{"compound": "2-fold supercell of the Σ11(113) copper boundary with Cl solute occupying the compressed lattice site", "method": "PET-MAD (a learned potential)", "segregation energy per point defect [eV]": -0.0148, "grain boundary excess energy [J m-2]": 0.336, "excess volume [Å]": 1.03}
{"compound": "O diffusion along the Si²⁺-NH-Si⁴⁺ path with NH in place of the bridging O (across 20, Si-O-Si bond angle 149°) in Si(001)/SiO2 interface model B at a strain of +6.0%", "method": "HSE06 (CP2K, on a learned potential's structure)", "ΔE_f referenced to the same atom in the Si crystal [eV]": 2.68, "activation barrier E_a for the diffusion jump [eV]": 1.47}